DFT results

## trigonal LiNbO3, substitutional K impurity at the Nb site
r²SCAN results
potassium Bader net charge at a total defect charge of +4: 0.87 e
potassium Bader net charge at a total defect charge of +2: 0.87 e
potassium Bader net charge at a total defect charge of 0: 0.84 e
potassium Bader net charge at a total defect charge of -2: 0.82 e
potassium Bader net charge at a total defect charge of -4: 0.80 e